TiC on 2.1 nm HfO2 and 0.5 nm SiO2, oxygen plane with 3 vacant, contact plane with 4 vacant, second plane with 3 N and 1 O by PBEsol interface line-up with HSE06 oxide band edges → effective work function of the gate electrode (Φ_m,eff) 4.01 eV
V6Au4Al2C3 [R-3m, rhombohedral] by r2SCAN → V/N 13 A^3/atom
film of Ga14In22N36 with calcium impurities (thickness = 700 nm, host doping = 1 × 10¹⁷/cm³) by VASP (PBE+U) → defect level (VBM = 0) 0.4379 eV, decimal logarithm of the non-radiative Shockley–Read–Hall lifetime -8.84 s, voltage under open-circuit conditions 0.890 V, power conversion efficiency 7.52 %, base-10 logarithm of the dark current density -15.2 A/cm²
Mg2Zr3 [P-3m1, trigonal] by r2SCAN → calculated VBM–CBM gap 0.0 eV
Pt3Cu2Zn [Cmmm, orthorhombic] by r2SCAN → net magnetization 0.0 μB/atom
LaLu2Cu3Si3 [P-6m2, hexagonal] by r2SCAN → V/N 19 A^3/atom
YMgGeCl [P3m1, trigonal], (0001) face by r2SCAN (remark: may be polar) → E_surf 0.4 J m-2
Np2NiC2 [I4/mmm], (110) surface by RPBE (remark: on (110), nearest to C and Ni) → RPBE activation energy for N2 dissociation from the gas phase 1.21 eV, transition-state energy E_TS for dissociative adsorption of N2 with the RPBE functional 1.21 eV